VTc (110) on top of BiGaO3 (001) by r²SCAN+rVV10 (remark: this method failed a lab check: work of separation) -> interface separation energy 2.40 J/m²
NbFeSb (110) on top of CuGaS2 (110) by r²SCAN+rVV10 -> interface separation energy 1.84 J/m², minimum distance across the interface d_min 2.33 Å, interface dipole potential -1.10 eV
Mg(0001) on Hf-ended SrHfO3(101) (orthorhombic perovskite structure) by r²SCAN+rVV10 (remark: this method failed a lab check: a work of adhesion's change between two substrates) -> work of interfacial separation per unit area 0.960 J/m², work of adhesion (capped at twice the metal surface energy) 0.958 J/m², contact angle (CA) 63.7 deg
K2PtS2 (013) on top of GeSb2Te4 (0001) by r²SCAN+rVV10 -> interface separation energy 0.462 J/m², minimum distance across the interface d_min 3.11 Å, interface dipole potential -0.817 eV